Q: What does HSE give for AlTi₂O₅ (Cmcm)?
A: The calculated band-gap energy is 0.37 eV.

Task: estimate the HSE result for HfNI (R-3m).
Answer: calculated direct band gap 3.00 eV and calculated energy gap including spin-orbit interaction 1.30 eV

Task: estimate the HSE result for silicon(IV) oxide (SiO₂) (I-42d).
Answer: calculated band-gap energy 7.73 eV
Experimentally, SiO2 (phase not stated) has a band gap of 9.0 eV (indirect).

Task: estimate the r²SCAN result for Fe5Ge (C2/m).
Answer: formation energy from the elements -0.07 eV/atom

Q: What does r²SCAN give for the (331) surface of TiFeSb (F-43m)?
A: The surface energy per unit area is 1.61 J/m^2.

Task: estimate the r²SCAN result for Li₂NiSn₃O₈ (R-3m).
Answer: calculated direct band gap 1.81 eV

Task: estimate the LDA result for a Nb₅Ga₄(11-20) slab (P6₃/mcm).
Answer: work function Φ 4.40 eV

Task: estimate the r²SCAN+rVV10 result for La₄CoGa (C2/c) (remark: with most of the surface rearranged).
Answer: Wulff shape elongation 1.07, equilibrium crystal shape (ECS) flatness 1.002, area fraction of the dominant facet family in the Wulff shape 14 %, average surface energy of the equilibrium crystal shape 0.91 J/m^2, formation energy of a 5 nm nanoparticle -0.017 eV/atom and sphericity (Wulff construction) 0.96

Task: estimate the r²SCAN result for a γ-brass Ag₅Zn₈(110) slab (remark: on the AgZn side of (110), O next to Ag and Zn, H to Zn).
Answer: activation barrier Ea for H₂O(ads) dissociation calculated with the r2SCAN functional 0.95 eV, ΔE‡_diss from H₂O(g) (r²SCAN) 0.67 eV, E_ads(dissociated H₂O, adjacent fragments, r2SCAN) -0.06 eV and transition-state (TS) energy for H₂O splitting at the r2SCAN level 0.67 eV

Task: estimate the r²SCAN result for La₂CuAl₇ (P4mm).
Answer: magnetization M 0.00 Bohr magnetons per atom

Q: What does r²SCAN+rVV10 give for InSb₂Te₄ (R-3m)?
A: The modulus of rigidity is 14 GPa and the E-modulus is 38 GPa.

Q: What does r²SCAN give for Cu15Zn4In (P4/mmm)?
A: The magnetization M is 0.00 Bohr magnetons per atom.